Simulation summary

Task: estimate the RPBE against the same mixture relaxed again result for Zr2Co3Ga (P63/mmc, no. 194) (compare: mixture).
Answer: energy above the competing-phase mixture (RPBE) -21 meV per atom

Task: estimate the RPBE against the same mixture relaxed again result for BaLaO (P4/nmm, no. 129) (compare: mixture).
Answer: energy above the competing-phase mixture (RPBE) 29 meV per atom

Q: What does RPBE against the same mixture relaxed again give for BaBi2 (P21/m, no. 11) (compare: mixture)?
A: The energy above the competing-phase mixture (RPBE) is 1 meV per atom.

Task: estimate the RPBE against the same mixture relaxed again result for PtSbS (P213, no. 198) (compare: mixture).
Answer: energy above the competing-phase mixture (RPBE) 41 meV per atom

Q: What does RPBE against the same mixture relaxed again give for MgGeAs2 (I-42d) (compare: mixture)?
A: The energy above the competing-phase mixture (RPBE) is 32 meV per atom.

Task: estimate the RPBE against the same mixture relaxed again result for TiNi6Zn (P4/mmm, no. 123) (compare: mixture).
Answer: energy above the competing-phase mixture (RPBE) -2 meV per atom

Q: What does RPBE against the same mixture relaxed again give for C49 HfSi2 (Cmcm) (compare: mixture)?
A: The energy above the competing-phase mixture (RPBE) is -4 meV per atom.

Q: What does RPBE against the same mixture relaxed again give for Na3BP2 (P21/c) (compare: mixture)?
A: The energy above the competing-phase mixture (RPBE) is -16 meV per atom.

Task: estimate the RPBE against the same mixture relaxed again result for Hf4TiC5 (R-3m) (compare: mixture).
Answer: energy above the competing-phase mixture (RPBE) 27 meV per atom

Q: What does RPBE against the same mixture relaxed again give for Ca3Pt7Si4 (C2/m, no. 12) (compare: mixture)?
A: The energy above the competing-phase mixture (RPBE) is 47 meV per atom.

Task: estimate the RPBE against the same mixture relaxed again result for anti-post-perovskite V3PN (compare: mixture).
Answer: energy above the competing-phase mixture (RPBE) 5 meV per atom